Simulation summary

crystal & system & theory & remark & reacting Zr-Cl distance at the transition state [Å] & reacting Zr-Ti distance at the transition state [Å] & reacting Cl-Ti distance at the transition state [Å] \\
\hline
clean (100) surface of TiN & reaction ZrCl4 → ZrCl3* + Cl* at a full inhibitor layer of butanethiol (bound by BuSH → C4H9S* + ½ H2; 5.6 per nm²), less one molecule per cell,, 1.78 nm² periodic slab model & r²SCAN+rVV10 & an unconfirmed saddle; the inhibitors move aside, over an unknown barrier; the reference layer relaxed to a lower form & 3.20 & 3.04 & 3.57 \\